{"formula": "LiCdCl3", "sg": "Pm-3m", "xc": "DFT (PBEsol)", "lowest optical phonon frequency at Γ (imaginary shown as negative) [1/cm]": -184.3}
{"formula": "BiN2F5", "sg": "Immm", "case": "+1.2% shear strain between [010] and [100]", "xc": "rVV10", "lowest optical phonon frequency at Γ (imaginary shown as negative) [1/cm]": 39.33}